formula, symmetry, system, functional, remark, result
bare TiN(100), -, "surface Ti atom (bonded to 5 N and H, and to B of the adsorbate; 0.1 Å below the adsorbate-free surface's top heavy atom) beside the adsorbed product of the step BH3 → BH2* + H*, coverage 0.86 per nm²", PBEsol ΔSCF on r²SCAN+rVV10 geometries, "its lab check passed, but had no case like this; the product may have lower forms", binding energy offset of the titanium 2p3/2 photoemission peak from the substrate's own peak 0.10 eV
GaAs, -, "Ga–vacancy defect pair (Ga(As)–Va(As)), net spin 1 μB at charge 0 and 0 μB at charge -1, in a metastable form at charge -1", HISS + one-dimensional multiphonon theory with HSE06 coupling, "from an extrapolated curve; other routes probably dominate; such values missed their lab check badly, and real capture can be far faster", "hole-capture cross section of the -1 charge state at 300 K, direct multiphonon process 1.7e-16 cm²"
4H-SiC, P63mc, "F–Ga defect pair (F(C)–Ga(Si)), 4H polytype, charge +1, spin 1/2, on the hexagonal site of Si and the quasi-cubic site of C, about C1 symmetry, nucleus: C with 4 Si at 1.88 to 1.89 Å, 4.59 Å from the atom with the most spin", HSE06, this charge is never the stable one, smallest-magnitude principal component of the carbon-13 HFC tensor 14.6 MHz; middle principal component of the carbon-13 HFC tensor (ordered by magnitude) 14.6 MHz; largest-magnitude principal value of the ¹³C hyperfine tensor 18.5 MHz; core-polarization correction to the ¹³C Fermi-contact hyperfine coupling -1.03 MHz
BF3 adsorption on clean P4_2/mnm SnO2(110), -, "coverage 0.78 per nm², reacted: split into BF2 (on O and Sn) and F (on Sn), 1 B-F bond opened", RPBE-D3//r²SCAN+rVV10, not checked against measurements; depends on the slab's thickness; other products may be lower, reactive adsorption energy relative to the gas-phase molecule (negative = exothermic) -1.56 eV
pristine monoclinic HfO2(-111), -, "Cl atom (in Cl5W; bonded to W; Cl-W 2.26 Å; one of 2 alike) of reacted WCl6 (split into Cl5W (on Hf and O) and Cl (on Hf)), coverage 0.76 per nm²", r²SCAN+rVV10, other products may be lower, "height along the surface normal, measured from the adsorbate-free slab's topmost heavy atom 3.4 Å"
amorphous Ga-Zn oxide (Ga:Zn = 2:1), -, "O atom (bonded to 3 Ga at 1.88 to 1.93 Å), defect-free, quenched sample 7", HSE06 on r²SCAN geometries, such values missed their lab check; a learned potential made the glass, oxygen-17 quadrupolar coupling C_Q 5.61 MHz
Mn substituting for Co at the Σ3 (112)[1-10] symmetric tilt grain boundary in fluorite CoSi2, -, 2.89 solute atoms per nm², PBEsol, the solute changed the boundary's structure, magnetic moment at the Mn solute site 1.88 Bohr magnetons
oxygen vacancy near the interface between Al2O3 and As-terminated GaAs(001), -, "5.9 Å into the amorphous Al2O3 from interface 1, the upper As-terminated (001) face of GaAs against Al2O3, at a site bonded to 3 Al, Fermi level at the VBM of GaAs, against O2 molecules", r²SCAN, one site in one model; includes a wider rearrangement of the stack; not converged with the cell's size; a lower structure may be missing; not checked against measurements, "ΔEf, charge state +2 8.23 eV"